Compound, Symmetry, Case, Method, Remark, Result
AlBN2, "P3m1, no. 156", -, HSE06@PBE, -, theoretical lowest direct band-gap energy E_dir 6.455 eV
Ge2Si, "P3m1, no. 156", "neutral germanium vacancy (V_Ge) (site 7 of 8), supercell of 48 atoms", DFT (PBEsol), doubtful, net μ_spin per cell 0.222 μ_B; largest local magnetic moment (spin contribution) 0.045 μ_B
SnPtSSe3, "P3m1, no. 156", "neutral interstitial sulfur (S_i), 24-atom supercell, elemental reference states", PBE+D3(BJ), -, formation enthalpy 1.51 eV
PdSn, Pnma, "(100) surface, 12.3 Å film", DFT (r2SCAN), -, average nearest-neighbor distance 2.676 Å; distance between the top and bottom atomic planes of the slab 11.47 Å; minimum nearest-neighbour distance 2.628 Å
Ta3NbS8, Pmm2, "neutral Ta vacancy (site 1 of 3), 24-atom cell, from the pure elements", MACE-MPA-0 (machine-learned potential), doubtful: it includes the strain energy of another functional's geometry, formation enthalpy 5.52 eV
GaAlAs2, "R3m, no. 160", "neutral arsenic vacancy (V_As) (next to 4 Ga), supercell of 32 atoms", DFT (r2SCAN), -, average outward breathing displacement of the defect's nearest neighbours -0.116 Å; largest host-atom relaxation distance 0.382 Å
Be3Mn, "Pm-3m, no. 221", -, DFT (PBEsol), -, net magnetization 0.22 Bohr magnetons per atom
CaSn3Se2S2, P4/mmm, -, DFT (r2SCAN), -, mean atomic volume 25.7 Å³ per atom